Computed values

Within MACE-MPA-0 (machine-learned potential), LaAuO2 (space group R-3m, rhombohedral) (under biaxial strain of +1% in the (0001) plane) (remark: without LO-TO splitting) is found to have an ω_max(Γ) of 587 cm⁻¹.
Lu3TaO7 (space group C222_1, orthorhombic) (same cell size and shape as La3TaO7) was studied in DFT (PBEsol) (remark: without LO-TO splitting), where its ω_max(Γ) equals 773 cm⁻¹.